Simulation summary

crystal & case & method & average Bader charge of Ni [e] & average Bader charge of Hf [e] & average Bader charge of Zr [e] & average Bader charge of O [e] \\
\hline
P42/nmc tetragonal Hf$_{0.5}$Zr$_{0.5}$O$_{2}$, Ni on 6.25% of cation sites, compensating O vacancies on 3.12% of O sites & σ = 0, single SQS configuration, Hf$_{15}$Zr$_{15}$Ni$_{2}$O$_{62}$ & r2SCAN+rVV10 & 1.31 & 2.73 & 2.69 & -1.35 \\